Task: estimate the PBEsol+D3(BJ) result for Lu at the Ca position in Ca2Bi2Se5 (P-3m1, no. 164) (1/8 substitution) (remark: doubtful: it includes the strain energy of another functional's geometry).
Answer: substitution energy 0.96 eV

Q: What does r2SCAN+rVV10 give for As substituting for Sb in Sb2STe2 (R-3m) (1 in 14)?
A: The substitution energy is 0.45 eV.

Q: What does SOGGA11 give for Ga at the Zn position in ZnGeO3 (Pnma, no. 62) (1/8 substitution) (remark: doubtful)?
A: The substitution energy is 0.92 eV.

Task: estimate the AM05 result for Au substituting for Mn in MnAl6 (Cmcm) (1 in 4) (remark: doubtful: it includes the strain energy of another functional's geometry).
Answer: substitution energy 0.97 eV

Q: What does PET-OMAD-S (machine-learned potential) give for Mg substituting for Zr (6-fold site) in Zr3AlC2 MAX phase (P63/mmc) (1 in 24)?
A: The substitution energy is 3.46 eV.

Task: estimate the PET-MAD-S 1.6 (machine-learned potential) result for Si substituting for Ga (site 5 of 7) in Ga7As3Sb4 (Cm) (1 in 21).
Answer: substitution energy 0.86 eV

Task: estimate the r2SCAN+SOC result for La at the Mg position (site 1 of 2) in MgCd2ZnO4 (Cm, no. 8) (1/4 substitution) (remark: doubtful: it includes the strain energy of another functional's geometry).
Answer: substitution energy -1.57 eV

Q: What does HSE06 give for Ga at the Pt position (next to 4 Pd and 8 Pt) in MoPt6Pd (P4/mmm, no. 123) (1/24 substitution)?
A: The substitution energy is -1.61 eV.

Q: What does vdW-DF give for P at the O position (next to 4 Lu) in Lu2Ir2O7 (Fd-3m, no. 227) (1/28 substitution) (remark: doubtful: it includes the strain energy of another functional's geometry)?
A: The substitution energy is 8.68 eV.

Q: What does PET-OMAD-S (machine-learned potential) give for Ti at the Zr position (13-fold site) in Zr6RuBi2 (P31m, no. 157) (1/18 substitution)?
A: The substitution energy is 0.54 eV.

Task: estimate the r2SCAN+rVV10+SOC result for Cu at the Au position in Au12Ge (Im-3, no. 204) (1/24 substitution) (remark: doubtful: it includes the strain energy of another functional's geometry).
Answer: substitution energy -0.03 eV

Task: estimate the LDA result for Re at the Mg position (4-fold site) in Mg2SiO4 (Cmc2_1, no. 36) (1/12 substitution) (remark: doubtful: it includes the strain energy of another functional's geometry).
Answer: substitution energy 9.28 eV

Task: estimate the PBEsol result for Sc at the W position in WMoS2Se2 (Pmn2_1, no. 31) (1/4 substitution) (remark: doubtful: it includes the strain energy of another functional's geometry).
Answer: substitution energy 0.22 eV

Task: estimate the PBEsol result for Re at the Mo position (site 2 of 3) in NbVMo6 (P4/mmm, no. 123) (1/24 substitution).
Answer: substitution energy -0.23 eV

Q: What does PBEsol give for Zn at the Cu position (next to 1 Co, 1 Cu and 6 Sn) in CoAu2Cu3Sn6 (P3m1, no. 156) (1/9 substitution)?
A: The substitution energy is 0.01 eV.

Q: What does r2SCAN give for Sc substituting for Mg in wolframite-type MgWO4 (P2/c) (1 in 4)?
A: The substitution energy is -1.02 eV.

Task: estimate the r2SCAN result for Li at the Mg position in MgNi2Cu3 (P6/mmm, no. 191) (1/6 substitution).
Answer: substitution energy 0.80 eV

Task: estimate the HSE06 result for Ag substituting for Ti (6-fold site) in Ti2Ni (Fd-3m) (1 in 16).
Answer: substitution energy 1.89 eV

Task: estimate the r2SCAN result for Sn at the Ge position in Sc2Ge (P4/nmm, no. 129) (1/8 substitution).
Answer: substitution energy 0.50 eV

Q: What does HSE06 give for Li at the Pb position in PbO (I4/m, no. 87) (1/12 substitution) (remark: doubtful: it includes the strain energy of another functional's geometry)?
A: The substitution energy is 0.03 eV.

Q: What does r2SCAN give for Si at the P position in KPO2F2 (Pnma, no. 62) (1/4 substitution)?
A: The substitution energy is 0.94 eV.

Q: What does mBEEF give for W at the Zn position (site 2 of 2) in Zn3V2O8 (Cmce, no. 64) (1/6 substitution) (remark: doubtful: it includes the strain energy of another functional's geometry)?
A: The substitution energy is 1.70 eV.

Task: estimate the PBEsol result for Au at the Ni position in MgTiNi4 (F-43m, no. 216) (1/16 substitution).
Answer: substitution energy 0.45 eV

Q: What does PBEsol give for Sb at the W position in Fr2WF6 (Fm-3m, no. 225) (1/4 substitution)?
A: The substitution energy is -1.62 eV.